We ran DFT-r2SCAN on Pd<sub>5</sub>CdAs (P4/mmm) and found that its shear modulus is 51.6 GPa, its Young's modulus is 139 GPa, its Poisson ratio is 0.35, its density is 10.6 g/cm³, its hydrostatic bulk modulus is 154 GPa and its universal anisotropy index is 0.40. We ran DFT-r2SCAN on Zr<sub>2</sub>NbSe<sub>4</sub> (C2/m) and found that its shear modulus is 43.1 GPa, its Young's modulus is 109 GPa, its Poisson ratio is 0.27, its density is 6.29 g/cm³, its hydrostatic bulk modulus is 76.8 GPa and its universal anisotropy index is 0.91. When Sc2Ni3IrSi4 (P-4m2) is calculated with DFT-r2SCAN, the shear modulus is 77.7 GPa, the Young's modulus is 203 GPa, the Poisson ratio is 0.31, the density is 6.76 g/cm³, the hydrostatic bulk modulus is 174 GPa and the universal anisotropy index is 0.22. We ran r²SCAN+rVV10 on BaYbCdSb<sub>2</sub> (Cmc2<sub>1</sub>) and found that its shear modulus is 25.5 GPa, its Young's modulus is 63.4 GPa, its Poisson ratio is 0.24, its density is 6.87 g/cm³, its hydrostatic bulk modulus is 40.2 GPa and its universal anisotropy index is 0.54. When Hf<sub>3</sub>RhCu<sub>2</sub>Al<sub>3</sub> (P-62m) is calculated with DFT-r2SCAN, the shear modulus is 75.6 GPa, the Young's modulus is 194 GPa, the Poisson ratio is 0.28, the density is 9.55 g/cm³, the hydrostatic bulk modulus is 150 GPa and the universal anisotropy index is 0.70. When La<sub>2</sub>ZrIr<sub>4</sub>Ge<sub>3</sub> (P-4m2) is calculated with DFT-r2SCAN, the shear modulus is 55.8 GPa, the Young's modulus is 150 GPa, the Poisson ratio is 0.34, the density is 11.6 g/cm³, the hydrostatic bulk modulus is 155 GPa and the universal anisotropy index is 0.13. We ran DFT-r2SCAN on Mg<sub>6</sub>TiO<sub>8</sub> (Fm-3m) and found that its shear modulus is 109 GPa, its Young's modulus is 263 GPa, its Poisson ratio is 0.20, its density is 3.57 g/cm³, its hydrostatic bulk modulus is 148 GPa and its universal anisotropy index is 0.20. We ran DFT-r2SCAN on YPd<sub>2</sub>B (P6<sub>2</sub>22) and found that its shear modulus is 49.1 GPa, its Young's modulus is 132 GPa, its Poisson ratio is 0.34, its density is 8.02 g/cm³, its hydrostatic bulk modulus is 140 GPa and its universal anisotropy index is 0.05.